At the rev-vdW-DF2 on r²SCAN+rVV10 geometries level, the reaction Si-O + NH3 → Si-NH2 + H-O of one molecule with one Si-O bond in Si32C16O48H32 supercell representing OSG (SiCOH) with one CH2 bridge per three oxygen bridges (one bond chosen as representative, 1.62 Å long, coordination 4 O at the attacked Si and 2 Si at the leaving O, angle at that O 136°) (remark: not checked against measurements; the glass is a bond-switching model) shows a relative energy ΔE of the reactant complex (free gas + empty glass = 0) of -0.06 eV.
At the one-shot HSE06 on r²SCAN+rVV10 orbitals and geometries level, a free-standing (210) film of 3 cation layers cut from antipolar orthorhombic (Pbca) Hf0.5Zr0.5O2 (indexed on a 10.0 × 5.2 × 5.1 Å cell, Hf and Zr in alternate planes, bare) (remark: this method missed its lab check; it may have no barrier to the lower form; only metastable; the k-mesh can miss a band edge) shows an ionization energy from the bulk VBM averaged over both surfaces of 6.91 eV.
At the B3LYP-D4/C-PCM level, the first activated complex formed when an aqueous HF2⁻ ion breaks the silicon–germanium bond of the SiGe model compound SiH2(GeH3)-GeH3 (3 further explicit waters, etchant at 1 mol/L, associative path; at this point: Si-F forms) shows a silicon–germanium separation along the bond to the leaving group of 2.477 Å, an unsigned wavenumber of the imaginary mode of 67 cm^-1, a d(Si–F) of the forming bond of 2.062 Å and a forming bond–leaving group bond angle of 177 °.
According to ωB97M-V/SMD//B3LYP-D4, the first transition state in the aqueous oxidation of the Si-Si bond of Si(OH)3-SiH3 (a cluster model of silicon) by H2O2 with HF (3 further explicit waters, etchant at 1 mol/L, its parts already together, multistep oxidation; at this point: Si-O forms and H transfer) has a Wiberg bond index of the Si–Si bond to the leaving group of 0.87, an IAO charge on the central Si atom of 1.51 e, an IAO partial charge of the leaving silicon atom of 0.28 e and a Wiberg bond index (WBI) for the incipient Si–O bond of 0.33.
According to RPBE//rev-vdW-DF2, Nb6Zn7 [R-3m] (remark: not checked against measurements) has a ΔfH at T = 298 K within the harmonic approximation of -0.123 eV atom⁻¹.
At the transition-state theory on rev-vdW-DF2//r²SCAN+rVV10 level, the etch step (*Si)SiF3 + HF(g) + H2O(g) → *SiH + H2O(g) + SiF4(g) (HF breaking the last Si-Si back bond, with H2O as the proton's relay; once the site has reacted with 2 HF) on Si(100)-(2×1), with one H on each dimer atom (1.18 nm² cell) (remark: r2SCAN+rVV10 missed its lab check on barriers) shows a lg(k/s⁻¹) at 25 °C, reactant already adsorbed of -12.6, a lg(k/s⁻¹) at 250 °C, reactant already adsorbed of -2.8 and a lg(k/s⁻¹) at 600 °C, reactant already adsorbed of 2.3.
According to harmonic transition-state theory on rev-vdW-DF2, the reaction (Cp)* → cyclo[CCHCHCHCH]* + H* on Si-terminated MnP-type RhSi(011) (axes b < a < c) (remark: this method missed its lab check on barriers; the barrier may be too low, as DFT didn't follow the whole path) has a log10(k1/s⁻¹), forward step, T = 200 °C of 1.5, a log10(k1/s⁻¹), forward step, T = 300 °C of 3.4, a log10(k1/s⁻¹), forward step, T = 400 °C of 4.8 and a lg(k_rev/s⁻¹) at 300 °C, site-normalised, unit coverages of 5.6.
At the LDA level, tetragonal (P42/nmc) Hf0.5Zr0.5O2 with Al on 6.25% of the cation sites and compensating vacancies on 1.56% of the O sites (clamped to the polar phase's (001) plane at 0% biaxial strain, in its own lowest orientation, one quasi-random Hf15Zr15Al2O63 cell) (remark: not checked against measurements; the tetragonal cell is distorted, and is tetragonal only on average) shows a min(apc, bpc, cpc) of 4.977 Å, a bpc (apc ≤ bpc ≤ cpc) of 5.006 Å and a longest pseudocubic axis of 5.179 Å.
At the HSE06 level, a B interstitial (B_i) in 4H-silicon carbide [P6_3mc, hexagonal] (M_tot = 0 μ_B at q = +3, M_tot = 1 μ_B at q = +2, metastable state at q = +2) (remark: from an extrapolated curve; such values missed their lab check) shows a Franck–Condon relaxation energy in charge state +2 after a vertical transition from charge state +3 of 1.37 eV.
According to rev-vdW-DF2, C in place of one Sc atom 4.8 Å below the Sc-terminated ScSi(010) surface (axes c < a < b, C relaxes off the site) (remark: run without spin, though it may be magnetic; metastable, as the impurity lies lower away from the site) has a height of C relative to the top atomic plane of the clean surface of -4.21 Å, a shift of C from its lattice site of 2.02 Å, a r(C–nearest Si) of 2.00 Å, a r(C–nearest Sc) of 2.19 Å, a Bader charge on C of -1.94 e and a maximum atomic displacement d_max in the host of 0.23 Å.
According to HSE06 ΔSCF on r²SCAN geometries, an O atom (neighbours Ga at 1.89 Å (which has 5 O), Zn at 2.11 Å (4 O), In at 2.18 Å (6 O), In at 2.20 Å (6 O)) in a-InGaZnO4 (quenched sample no. 4, free of defects) (remark: not checked against measurements; a learned potential made the glass) has an O 1s core-level binding energy shift relative to the O average in the defect-free film of -0.39 eV.
According to PBE0-D3(BJ)//ωB97X-D3(BJ), the gas-phase dissociation TaF5(NH3) → TaF4(NH3) + F (remark: not checked against measurements) has a D_0 of 6.19 eV.
At the PBEsol ΔSCF on r²SCAN geometries level, a H interstitial adjacent to O on the P site (H_i–O_P) in zinc-blende indium phosphide (charge +2, atom: P with 4 In at 2.51 to 2.61 Å, 2.9 Å from the defect) (remark: such values missed their lab check, which had only other elements; one k-point can split like atoms by about 0.3 eV) shows a P 2p core-level binding energy shift from the defect-free crystal of 0.58 eV.
At the a mean-field microkinetic model on optB88-vdW//rev-vdW-DF2 (worse than guessing on published processes) level, thermal ALD of RhAl on Al/Rh-terminated RhAl(110) from Rh(C2H4)2Cp, then Al(C2H5)3 (doses: 10 Pa for 2 s then 100 Pa for 10 s, with 5 s purges) (remark: this model missed its lab check; the model has no sink for the precursor's carbon, so any that stays limits growth; no growth of RhAl, with solid C favoured; that may be false, as this functional puts deposition too far uphill) shows a net Al growth per cycle at 400 °C of 0.00 atoms/nm² and a net Rh growth per cycle at 400 °C of 0.00 atoms/nm².
According to r²SCAN with HSE06 band edges, B on the Ta site (BTa) in B-tantalum pentoxide (remark: a charge may not be stable; the carriers may be the host's own; the host's gap is unsure; the carriers probably lie mostly on the host's atoms) has a (4+/3+) level relative to the valence band maximum of 0.20 eV and a (4+/3+) level's depth below the conduction band minimum of 4.54 eV.
According to PBEsol on r²SCAN geometries, Cu on W's site in amorphous WSi2 (mean over sites) (remark: not checked against measurements; a learned potential made the glass; sites were chosen for an easy hop of the host's atom) has an Em into a neighbouring V_W of 0.76 eV.
At the LDA + Kubo-Greenwood on PBEsol geometries level, randomly placed interstitial O atoms in TiSi2 [Cmcm] (12.1 per 100 lattice sites, atoms at rest, averaged over directions) (remark: not checked against measurements; a cell changed shape, which a film might not allow) shows a residual (zero-temperature) resistivity of 167 μΩ cm and a residual electrical resistivity normalized by defect concentration of 14 μΩ cm per % of sites.
According to optB88-vdW//rev-vdW-DF2, SiF3N(CH3)2 on Si-terminated NbSi2(10-12) (remark: the same calculation in rev-vdW-DF2 missed its lab check on binding energies) has a harmonic ΔG_ads at 200 °C, 10 Pa of 0.67 eV, a harmonic ΔG_ads at 300 °C, 10 Pa of 0.94 eV and a harmonic ΔG_ads at 400 °C, 10 Pa of 1.20 eV.
At the transition-state theory with Eckart tunneling on PW6B95-D3(BJ)//ωB97X-D3(BJ) level, the oxidative addition Co(CO)3(g) + H2O(g) → CoH(OH)(CO)3(g) (remark: the same calculation in ωB97M-V missed its lab check on rates; may be far slower at low pressure) shows a decadic logarithm of the reaction rate constant in cm³ per molecule per second at 100 °C in the high-pressure limit of -27.6, a decadic logarithm of the reaction rate constant in cm³ per molecule per second at 200 °C in the high-pressure limit of -24.4, a decadic logarithm of the reaction rate constant in cm³ per molecule per second at 300 °C in the high-pressure limit of -22.2 and a decadic logarithm of the reaction rate constant in cm³ per molecule per second at 400 °C in the high-pressure limit of -20.7.
According to LAK on r²SCAN geometries, an O atom (bonded to 1 In and 3 Zn; 2.84 Å from the defect) at an O vacancy holding one H (charge -1; as H on metal; the missing O was bonded to 2 In and 1 Zn; nearest metals Zn at 1.8 Å, In at 2.1 Å, In at 2.3 Å, In at 3.3 Å and In at 3.4 Å) in amorphous In-Ga-Zn-O (In:Ga:Zn = 2:1:3) (remark: such values missed their lab check; a learned potential made the glass; metals trap two of the electrons, and in HSE06 such forms are almost never as stable as charge +1; includes a lasting rearrangement of the glass) has a ¹⁷O quadrupole coupling constant (C_Q) of -2.00 MHz.
According to B2GP-PLYP-D3(BJ)//ωB97X-D3(BJ), the gas-phase dissociative electron attachment e⁻ + TiCl(OEt) → Ti(OEt)⁻ + Cl (remark: not checked against measurements) has a thermochemical threshold at 0 K of 4.67 eV.
At the rev-vdW-DF2 level, the reaction Ru(EtCp)(dmpd)(g) + 28 N2O(g) → Ru(s) + 14 CO2(g) + 10 H2(g) + 28 N2(g) (dmpd: 2,4-dimethylpentadienyl) (remark: this method missed its lab check, putting depositions too far uphill) shows an electronic contribution to the reaction energy of -62.02 eV, a ΔG_rxn (200 °C, each gas at 1 bar) of -80.36 eV, a ΔG_rxn (300 °C, each gas at 1 bar) of -83.55 eV and a ΔG_rxn (400 °C, each gas at 1 bar) of -86.82 eV.
At the DLPNO-CCSD(T)/CBS//B3LYP-D4 plus ωB97M-V/SMD solvation level, Si–N bond cleavage in SiH(OH)2-NHSiH3 (silicon nitride cluster model) via acid hydrolysis with aqueous H3O⁺ (3 extra explicit H2O, [etchant] = 1 M, associative pathway) (remark: this method missed its lab check; the change with temperature is unreliable; the vibrations don't confirm a saddle; ωB97M-V's Si-N barriers are far below those from measured etch rates) shows a lg(k/s⁻¹) per bond from Eyring theory at 80 °C and c(etchant) = 1 mol/L of 5.3 and a lg(k/s⁻¹) per bond from Eyring theory at 160 °C and c(etchant) = 1 mol/L of 4.9.
At the ωB97M-V/C-PCM//B3LYP-D4 level, the aqueous cleavage of the Sn-O bond of Sn(OH)3-OGa(OH)2(H2O) (a cluster model of an oxide of In, Ga, Zn or Sn, such as IGZO or ITO) by water (3 further explicit waters, in pure water, hydrolysis) (remark: this method missed its lab check; includes the metal's uptake of water; the metal may hold too few waters; forms with a further bridge, which can be much lower, were left out) shows a Gibbs free energy of the reactant complex relative to the separated reactants at 25 °C of -71.5 kJ/mol, a Gibbs energy of activation Δ‡G from separated reactants (tin–oxygen bond cleavage, T = 25 °C) of -27.9 kJ/mol and a Gibbs free energy of the product complex relative to the separated reactants at 25 °C of -38.1 kJ/mol.